| formula | symmetry | system | method | remark | result |
|---|---|---|---|---|---|
| hydrogen-terminated Si(111) surface | - | reaction Si(SiH3)4(g) + H* → Si(SiH3)3* + SiH4(g) (exchange with a surface group; the two bonds swap partners) at a surface Si atom, 1.15 nm² cell | r²SCAN+rVV10 | not checked against measurements | binding energy before reaction (negative if bound) -0.33 eV; energy of reaction between isolated reactants and isolated products -0.38 eV; product-complex energy relative to the separated reactants (products adsorbed, not yet desorbed) -0.46 eV; desorption energy of the volatile product 0.08 eV |
| TaN | P-62m | Ir dopant on a Ta site (IrTa), the lowest of the inequivalent sites | DFT-r2SCAN | not checked against measurements; may not be converged with the cell's size | dissolution energy of Ir with elemental bulk Ir and Ta as reference states 3.95 eV |
| MgO | Fm-3m | Li dopant on a Mg site complexed with a B dopant on a Mg site (LiMg–BMg), charge +1, spin 1/2, about Cs symmetry, nucleus: Mg with 6 O at 2.00 to 2.20 Å, 2.2 Å from the atom with the most spin | DD-PBE0 on HSE06 geometries | HSE06, which gave the structure, may spread the hole too far; the isotropic part lacks core polarization | isotropic part of the ²⁵Mg hyperfine tensor 5.77 MHz; anisotropic ²⁵Mg hyperfine coupling constant b (A∥ = a + 2b) -0.96 MHz |
| clean (111) surface of platinum | - | O atom (bonded to Mo) of intact adsorbed MoO2Cl2, coverage 0.94 per nm² | r²SCAN ΔSCF on r²SCAN+rVV10 geometries | its lab check passed, but had no case like this; partly dissociated, with a bond stretched by over 18% | O 1s binding energy (referenced to the Fermi level, calibrated to one measured line) 529.53 eV |
| zinc-blende InP | F-43m | H on P's site, neutral, H relaxed off the site, like an interstitial beside a vacancy | HSE06 (partly with r²SCAN force constants) + T-matrix | not checked against measurements | ν_res, lowest resonant scattering frequency of phonons, sharp or broad, from phase shifts 1.5 THz |
| the reaction Ru(PhEt)(chd)* + O* → Ru(cyclo[CH2CHCHCHCHCH])(PhEt)* + OH* on Ru(10-11) | - | PhEt: ethylbenzene, chd: 1,3-cyclohexadiene | rev-vdW-DF2 | this method missed its lab check; an adsorbed state has a lower form, perhaps behind a barrier; a lower path, on which other bonds change too, may exist | activation energy relative to the separately adsorbed reactants 2.08 eV |
| 4H-SiC | P63mc | C on Si's site next to Sc on Si's site, in its lowest form at each charge | DFT-HSE06 | its two charges lie on unlike sites or axes; not checked against measurements | (+1/0) charge transition level above the VBM 0.25 eV; pressure derivative of the (+1/0) level position above the valence-band maximum 29 meV/GPa; pressure coefficient of the energy separation from the (+1/0) level up to the CBM -27 meV/GPa |
| (101)-oriented alpha-cristobalite SiO2 with 4.9 Q3 Si-OH surface sites per nm² | - | band of the antisymmetric C-H stretch of CH3 bonded to Al (4 modes per cell) at the reacting site after the step O-SiMe3* + AlMe3 → O-AlMe2* + SiMe4 (earlier: SiMe3(NMe2) binds at O-H and loses NMe2 as HNMe2), 1.6 nm² cell | r²SCAN+rVV10 | such values missed their lab check in r2SCAN+rVV10; the product may have lower forms | harmonic wavenumber of the lowest mode in the band 3051 cm-1; highest harmonic frequency in the band 3068 cm-1 |
| ZrSi2 | Cmcm | interstitial P, P takes a site of Si and pushes that atom out, under 1 bar each of PH3 and H2, if no compound forms | DFT-r2SCAN | not checked against measurements | log10 of the equilibrium concentration of dissolved P in atoms per host atom at 100 °C -38.4; log10 of the equilibrium concentration of dissolved P in atoms per host atom at 400 °C -20.9; log10 of the equilibrium concentration of dissolved P in atoms per host atom at 800 °C -12.5 |
| a single Mo adatom on Al(111) with Ru in a quarter of its top layer | - | - | transition-state theory on r²SCAN+rVV10 | not checked against measurements; the adatom is metastable, as it's lower once it enters or rearranges the surface; the adatom is partly embedded, or the surface buckles under it; functionals disagree on its spin; the added element's arrangement is assumed | hopping rate per path in the easiest direction at 25 °C 3.2e-20 s⁻¹; hopping rate per path in the easiest direction at 100 °C 1e-13 s⁻¹; hopping rate per path in the easiest direction at 250 °C 2.8e-06 s⁻¹; hopping rate per path in the easiest direction at 400 °C 0.037 s⁻¹ |
| rhombohedral Bi2Se3 | - | As dopant on a Se site (AsSe), on the 6c site with 3 Bi neighbours at a mean 2.85 Å | r²SCAN+rVV10 | - | Q_Bader(As), q = +5 0.53 e; Q_Bader(As), q = -1 -0.48 e |
| tetragonal (P42/nmc) ZrO2 with Eu on 6.25% of the cation sites and compensating vacancies on 1.56% of the O sites | - | stress-free, one quasi-random Zr30Eu2O63 cell | r²SCAN+rVV10 | not checked against measurements | mean electronic dielectric constant 5.06 |
| cubic Sc2O3 | - | Cu_i diffusion, path: the lowest for long-range travel, charge +2 | DFT-HSE06 | a rival form or path lies close; the supercell may bias an open shell's anisotropy; not checked against measurements | minimum eigenvalue of ΔPij = Pij(saddle) − ⟨Pij(ground state)⟩, averaged over orientations, P being the elastic dipole tensor (positive for expansion) -5.5 eV; second-largest eigenvalue of the migration dipole tensor P_sad − ⟨Pgs⟩, ground state averaged over its orientations, positive sign for dilation 4.3 eV; maximum eigenvalue of the elastic dipole difference P_saddle − ⟨Pgs⟩, with ⟨ ⟩ the average over orientations (positive = expansive) 8.4 eV |
| aqueous complex formation ([Hf(HPO4)(H2O)6]^2+ + H3PO4 = [Hf(H2PO4)2(H2O)6]^2+) | - | ligand, in any protonation state: phosphate | ωB97M-V/SMD//B3LYP-D4 with no outer waters | not checked against measurements, and ωB97M-V/SMD's mean absolute error on binding constants is 9.3 log units | log K at 25 °C 6.8; standard Gibbs free energy of reaction at 25 °C -38.8 kJ/mol |
| F-43m GaP host with tellurium incorporated at 3.12% of the phosphorus lattice positions (7.7×10²⁰ cm⁻³) | - | periodic array of neutral dopants, at the undoped r2SCAN lattice, no spin-orbit coupling | DFT-r2SCAN | the same calculation in HSE06 missed its lab check | calculated bandgap shift upon doping, measured between the host-like band edges -0.038 eV |
| NH3(ads) → NH2(ads) + H(ads) on Ir(111) at a PF3 precoverage of 2.9 nm⁻² | - | 1.03 nm² cell | harmonic transition-state theory on RPBE//rev-vdW-DF2 | any barrier to entering the layer is left out | log10 γ (reaction probability per gas-phase collision with the surface, no blocking by the layer, 300 °C) -8.2 |
| amorphous oxide of Ga and Zn in the atomic ratio 1:2 | - | O atom (of those within 4 Å) whose 1s level changes most at an O vacancy (charge 0) | r²SCAN with a full core hole | such values missed their lab check; a learned potential made the glass; some sites include a lasting rearrangement of the glass | normalized first moment of the O K-edge XAS (528 to 548 eV, 1 eV broadening, aligned to the measured ZnO peak), averaged across the 6 sites with bonds to 2 Ga and 1 Zn 538.67 eV; normalized first moment of the O K-edge XAS (528 to 548 eV, 1 eV broadening, aligned to the measured ZnO peak), averaged across the 5 sites with bonds to 1 Ga and 2 Zn 538.63 eV; normalized first moment of the O K-edge XAS (528 to 548 eV, 1 eV broadening, aligned to the measured ZnO peak), averaged across the 5 sites with bonds to 1 Ga and 3 Zn 538.68 eV; O K-edge XAS centroid (528–548 eV, 1 eV broadening, calibrated to the measured ZnO peak, averaged over the 8 O sites bonded to 4 Zn) 538.67 eV; O K-edge onset shift relative to the same atom without the defect, averaged over 28 sites -0.31 eV; O K-edge absorption onset shift relative to the same atom without the defect, minimum over 28 sites -1.02 eV |
| (110) CoF2 | - | reaction Co* + 2 F* + HCl(g) → Co vacancy + CoFCl(g) + HF(g) at a top Co atom (originally bonded to 5 F), 1.25 nm² cell | rev-vdW-DF2//r²SCAN+rVV10 | r2SCAN+rVV10 missed its lab check on which materials etch; its electronic state is in doubt | overall reaction energy per removed atom 2.81 eV |
| Ca,Ta co-doped antipolar orthorhombic Pbca HfO2 with 6.25% Ca and 12.5% Ta on the cation sites | - | stress-free, one quasi-random Hf26Ta4Ca2O64 cell | HSE06 on r²SCAN+rVV10 geometries | not checked against measurements | energy relative to the polar orthorhombic Pca2_1 phase -9.2 meV per formula unit |
| (001) SnF4 | - | reaction Sn* + 4 F* + PEt3(g) → Sn vacancy + SnF4(PEt3)(g) at a top Sn atom (originally bonded to 6 F), 1.65 nm² cell | r²SCAN+rVV10 | not checked against measurements | overall reaction energy per removed atom 2.84 eV |
| amorphous oxide of Ga and Zn in the atomic ratio 2:1 | - | O atom (neighbours Ga at 1.85 Å (which has 4 O), Ga at 1.91 Å (5 O), Ga at 2.00 Å (4 O); 2.62 Å from the defect) at interstitial H (charge -1; as H on metal; nearest metals Ga at 1.6 Å, Ga at 2.5 Å, Ga at 2.9 Å, Ga at 3.0 Å and Ga at 3.2 Å) | HSE06 on r²SCAN geometries | such values missed their lab check; a learned potential made the glass; usually not the lowest form at this charge; the sign means little, as η is near 1 | ¹⁷O quadrupolar coupling constant C_Q -4.83 MHz; electric field gradient asymmetry parameter 1 |
| Ge | Fd-3m | interstitial Cl at the perfect screw dislocation, Burgers vector 1/2⟨110⟩, line along ⟨110⟩, core structure: glide set, reconstructed with a double period, one defect per 16.1 Å of line | DFT-r2SCAN | this method missed its lab check in Si; the clean core has a lower form, which was corrected for | defect–dislocation interaction energy, attraction counted as positive, Fermi energy 0.05 eV above the valence band edge 2.50 eV; defect–dislocation interaction energy, attraction counted as positive, Fermi energy 0.15 eV above the valence band edge 2.50 eV |
| gaseous Zr(OMe)4(SMe2) | - | name: (dimethyl sulfide)tetramethoxozirconium | ωB97M-V//ωB97X-D3(BJ) | not checked against measurements | vertical IE 8.86 eV; adiabatic ionization energy 7.87 eV |
| gas-phase dissociation SbH(iPr)2⁻ → Sb(iPr)2⁻ + H | - | - | ωB97M-V//ωB97X-D3(BJ) | not checked against measurements; the ion is at best metastable | D(0 K) 1.05 eV |